hexagonal Mn$_{3}$Ta$_{2}$Zr$_{2}$ (P6/mmm) was studied in DFT (r2SCAN), where its gain of a non-collinear order over the lowest collinear one equals 0.0 meV per magnetic atom, its gain of a non-collinear order with the crystal held equals 0.0 meV per magnetic atom, its gain of a non-coplanar order over the lowest flat or collinear one equals 0.0 meV per magnetic atom, its gain of the lowest order found, collinear or not, over the try's own equals 0.0 meV per magnetic atom, its net moment per magnetic atom with spins free to turn equals 0.80 μB and its magnetisation with spins free to turn equals 0.23 T. monoclinic FeMnF$_{6}$ (C2/c) was studied in r2SCAN+U, where its gain of a non-collinear order over the lowest collinear one equals 0.0 meV per magnetic atom, its gain of a non-collinear order with the crystal held equals 0.0 meV per magnetic atom, its gain of a non-coplanar order over the lowest flat or collinear one equals 0.0 meV per magnetic atom, its gain of the lowest order found, collinear or not, over the try's own equals 0.0 meV per magnetic atom, its net moment per magnetic atom with spins free to turn equals 0.00 μB and its magnetisation with spins free to turn equals 0.00 T. triclinic Fe$_{6}$CaO$_{10}$ (P$\bar{1}$) was studied in r2SCAN+U, where its gain of a non-collinear order over the lowest collinear one equals 3.4 meV per magnetic atom, its gain of a non-collinear order with the crystal held equals 4.2 meV per magnetic atom, its gain of the lowest order found, collinear or not, over the try's own equals 6.3 meV per magnetic atom and its lead of the lowest order, collinear or not, over parallel spins equals 219 meV per magnetic atom. cubic Os$_{2}$Ti$_{2}$Cu$_{3}$O$_{12}$ (Pn$\bar{3}$) was studied in r2SCAN+U, where its gain of a non-collinear order over the lowest collinear one equals 0.0 meV per magnetic atom, its gain of a non-collinear order with the crystal held equals 0.0 meV per magnetic atom, its gain of a non-coplanar order over the lowest flat or collinear one equals 0.0 meV per magnetic atom, its gain of the lowest order found, collinear or not, over the try's own equals 0.0 meV per magnetic atom, its net moment per magnetic atom with spins free to turn equals 0.60 μB and its magnetisation with spins free to turn equals 0.17 T. cubic Fe$_{4}$Sr$_{3}$O$_{9}$ (Im$\bar{3}$) was studied in r2SCAN+U, where its gain of a non-collinear order over the lowest collinear one equals 8.8 meV per magnetic atom, its gain of a non-collinear order with the crystal held equals 9.6 meV per magnetic atom, its gain of a non-coplanar order over the lowest flat or collinear one equals 3.0 meV per magnetic atom, its gain of the lowest order found, collinear or not, over the try's own equals 8.8 meV per magnetic atom, its angle between the nearest spins that lie on no one line equals 125 ° and its net moment per magnetic atom with spins free to turn equals 0.00 μB. rhombohedral Fe$_{2}$MnO$_{4}$ (R$\bar{3}$) was studied in r2SCAN+U, where its gain of a non-collinear order over the lowest collinear one equals 5.1 meV per magnetic atom, its gain of a non-collinear order with the crystal held equals 3.8 meV per magnetic atom, its gain of a non-coplanar order over the lowest flat or collinear one equals 0.0 meV per magnetic atom, its gain of the lowest order found, collinear or not, over the try's own equals 5.1 meV per magnetic atom, its angle between the nearest spins that lie on no one line equals 152 ° and its net moment per magnetic atom with spins free to turn equals 0.81 μB. NiAs-type CrSe was studied in r2SCAN+rVV10, where its gain of a non-collinear order over the lowest collinear one equals 31.1 meV per magnetic atom, its gain of a non-collinear order with the crystal held equals 25.0 meV per magnetic atom, its gain of a non-coplanar order over the lowest flat or collinear one equals 4.7 meV per magnetic atom, its gain of the lowest order found, collinear or not, over the try's own equals 31.1 meV per magnetic atom, its angle between the nearest spins that lie on no one line equals 108 ° and its net moment per magnetic atom with spins free to turn equals 2.24 μB. Within r2SCAN+rVV10, BaHg3Fe2Os2O12 (Pn-3) is found to have a gain of a non-collinear order over the lowest collinear one of 0.0 meV per magnetic atom, a gain of a non-collinear order with the crystal held of 3.0 meV per magnetic atom, a gain of a non-coplanar order over the lowest flat or collinear one of 0.0 meV per magnetic atom, a gain of the lowest order found, collinear or not, over the try's own of 0.0 meV per magnetic atom, a net moment per magnetic atom with spins free to turn of 0.00 μB and a magnetisation with spins free to turn of 0.00 T. tetragonal Ga$_{5}$Mn$_{2}$ (P4/mbm) was studied in DFT (r2SCAN), where its gain of a non-collinear order over the lowest collinear one equals 46.5 meV per magnetic atom, its gain of a non-collinear order with the crystal held equals 34.1 meV per magnetic atom, its gain of a non-coplanar order over the lowest flat or collinear one equals 0.0 meV per magnetic atom, its gain of the lowest order found, collinear or not, over the try's own equals 46.5 meV per magnetic atom, its angle between the nearest spins that lie on no one line equals 84 ° and its lead of the lowest order, collinear or not, over parallel spins equals 47 meV per magnetic atom. Within DFT (r2SCAN), Ag7Zn7Fe3GaO3F27 (P3) is found to have a gain of a non-collinear order over the lowest collinear one of 17.7 meV per magnetic atom, a gain of a non-collinear order with the crystal held of 24.3 meV per magnetic atom, a gain of a non-coplanar order over the lowest flat or collinear one of 0.0 meV per magnetic atom, a gain of the lowest order found, collinear or not, over the try's own of 17.7 meV per magnetic atom, an angle between the nearest spins that lie on no one line of 120 ° and a net moment per magnetic atom with spins free to turn of 0.00 μB. Within DFT (r2SCAN), monoclinic Al$_{13}$In$_{6}$Sc$_{2}$Mn$_{3}$O$_{36}$ (Cm) is found to have a gain of a non-collinear order over the lowest collinear one of 14.1 meV per magnetic atom, a gain of a non-collinear order with the crystal held of 11.2 meV per magnetic atom, a gain of a non-coplanar order over the lowest flat or collinear one of 0.0 meV per magnetic atom, a gain of the lowest order found, collinear or not, over the try's own of 14.1 meV per magnetic atom, an angle between the nearest spins that lie on no one line of 126 ° and a net moment per magnetic atom with spins free to turn of 0.24 μB. tetragonal Fe$_{17}$Rb$_{13}$O$_{32}$ (I$\bar{4}$) was studied in r2SCAN+U, where its gain of a non-collinear order over the lowest collinear one equals 0.0 meV per magnetic atom, its gain of a non-collinear order with the crystal held equals 0.0 meV per magnetic atom, its gain of a non-coplanar order over the lowest flat or collinear one equals 0.0 meV per magnetic atom, its gain of the lowest order found, collinear or not, over the try's own equals 0.0 meV per magnetic atom, its net moment per magnetic atom with spins free to turn equals 0.29 μB and its magnetisation with spins free to turn equals 0.06 T. cubic Al$_{3}$Mn (Pm$\bar{3}$m) was studied in DFT (r2SCAN), where its gain of a non-collinear order over the lowest collinear one equals 22.5 meV per magnetic atom, its gain of a non-collinear order with the crystal held equals 22.4 meV per magnetic atom, its gain of a non-coplanar order over the lowest flat or collinear one equals 0.0 meV per magnetic atom, its gain of the lowest order found, collinear or not, over the try's own equals 22.5 meV per magnetic atom, its angle between the nearest spins that lie on no one line equals 101 ° and its net moment per magnetic atom with spins free to turn equals 2.08 μB. Within r2SCAN+U, Fe3RhO6 (Ia-3) is found to have a gain of a non-collinear order over the lowest collinear one of 10.0 meV per magnetic atom, a gain of a non-collinear order with the crystal held of 12.2 meV per magnetic atom, a gain of a non-coplanar order over the lowest flat or collinear one of 3.1 meV per magnetic atom, a gain of the lowest order found, collinear or not, over the try's own of 10.7 meV per magnetic atom, an angle between the nearest spins that lie on no one line of 120 ° and a net moment per magnetic atom with spins free to turn of 0.00 μB. triclinic Fe$_{9}$(OH)$_{27}$·5H$_{2}$O (P1) was studied in r2SCAN+U+rVV10, where its gain of a non-collinear order over the lowest collinear one equals 8.2 meV per magnetic atom, its gain of a non-collinear order with the crystal held equals 7.6 meV per magnetic atom, its gain of a non-coplanar order over the lowest flat or collinear one equals 0.0 meV per magnetic atom, its gain of the lowest order found, collinear or not, over the try's own equals 8.2 meV per magnetic atom, its angle between the nearest spins that lie on no one line equals 132 ° and its net moment per magnetic atom with spins free to turn equals 0.00 μB. rhombohedral WFe$_{2}$O$_{6}$ (R3m) was studied in DFT (r2SCAN), where its gain of a non-collinear order over the lowest collinear one equals 12.3 meV per magnetic atom, its gain of a non-collinear order with the crystal held equals 22.7 meV per magnetic atom, its gain of a non-coplanar order over the lowest flat or collinear one equals 0.0 meV per magnetic atom, its gain of the lowest order found, collinear or not, over the try's own equals 12.4 meV per magnetic atom, its angle between the nearest spins that lie on no one line equals 120 ° and its net moment per magnetic atom with spins free to turn equals 0.00 μB.